Formula, Symmetry, System, Theory, Remark, Result, observed
AlRh, "R-3m, rhombohedral", -, r2SCAN, -, N(E) within ~0.2 eV of EF 0.651 states/eV per atom; average electron speed at the Fermi level 5.665 10⁵ m/s, -
Ga2NiLa, "Cmmm, orthorhombic", +1.2% [010] uniaxial strain, PBEsol, -, N(E) within ~0.2 eV of EF 0.711 states/eV per atom, -
Ir4GeSi, P-6m2, at 6 GPa, PBEsol, -, N(E) within ~0.2 eV of EF 0.473 states/eV per atom, -
PbCaFeBiO6, F-43m, on the lattice of PbCaFeNbO6, AM05+U, -, N(E) within ~0.2 eV of EF 0.163 states/eV per atom; spin polarization P close to the Fermi level 7.69 %; maximum atom-resolved spin moment 3.760 μB, -
Mg2AsBr, "R-3m, rhombohedral", under an applied pressure of 10 GPa, SCAN, -, N(E) within ~0.2 eV of EF 0.177 states/eV per atom; average electron speed at the Fermi level 4.052 10⁵ m/s, -
Al2Ti4CN, "P-3m1, trigonal", "under biaxial strain of +2.25% in the (0001) plane, other dimensions fixed", PBEsol, -, N(E) within ~0.2 eV of EF 0.430 states/eV per atom; E_strained − E_unstrained 14.34 meV per atom; mean in-plane stress (negative in compression) 7.492 GPa, -
HfZrSe3Te, P3m1, -, LDA, -, N(E) within ~0.2 eV of EF 0.198 states/eV per atom, -
AlMo, "R-3m, rhombohedral", same cell size and shape as TiAl, PBE, -, N(E) within ~0.2 eV of EF 0.690 states/eV per atom; average electron speed at the Fermi level 5.451 10⁵ m/s, -
BiSb, "Fm-3m, cubic", -, PBE+D3, doubtful, N(E) within ~0.2 eV of EF 0.199 states/eV per atom; energy difference ΔE with respect to the R3m phase 51.95 meV per atom, -
Zr2Nb3N5, "R-3m, rhombohedral", -, PBEsol, -, N(E) within ~0.2 eV of EF 0.433 states/eV per atom, -
RuSrO3, "I4/mcm, tetragonal", -, rVV10, -, N(E) within ~0.2 eV of EF 0.389 states/eV per atom; spin polarization P close to the Fermi level -36.98 %; maximum atom-resolved spin moment 1.332 μB, "RuSrO3 (perovskite, Pnma): ordered moment 1.4 μB (for Ru, neutron diffraction)"
CuCo, "P-6m2, hexagonal", +0.75% biaxial strain parallel to (10-10), LDA (VWN), -, N(E) within ~0.2 eV of EF 1.139 states/eV per atom; average electron speed at the Fermi level 2.890 10⁵ m/s; spin polarization P close to the Fermi level -67.34 %; maximum atom-resolved spin moment 1.527 μB, -
LiCaSi, "P4/nmm, tetragonal", -, PBEsol, -, N(E) within ~0.2 eV of EF 0.489 states/eV per atom, -
ordered PtGe0.5Si0.5, "Pmn21, orthorhombic", +0.5% biaxial strain parallel to (010), PBEsol, -, N(E) within ~0.2 eV of EF 0.236 states/eV per atom; E_strained − E_unstrained 0.592 meV per atom; mean in-plane stress (negative in compression) 1.199 GPa, -
Cd2AuAgSb2, "R3m, rhombohedral", -, PBE, -, N(E) within ~0.2 eV of EF 0.301 states/eV per atom, -
RuZnP2, "R3m, rhombohedral", "under biaxial strain of +2.4% in the (0001) plane, other dimensions fixed", AM05, -, N(E) within ~0.2 eV of EF 0.801 states/eV per atom; average electron speed at the Fermi level 3.393 10⁵ m/s, -